TiSi2O6 (C222)
functional: PBE
mean electron effective mass: 3.22 m_e

A15 Nb3Al (Pm-3n)
functional: PBEsol
density: 7.471 g/cm³
mean distance to the nearest neighbour: 2.646 Å
lattice constant a: 5.141 Å
mean distance from the Al site to its 12 nearest neighbours: 2.874 Å
experiment: density = 7.2 g/cm³, a = 5.187 Å (Cr3Si type)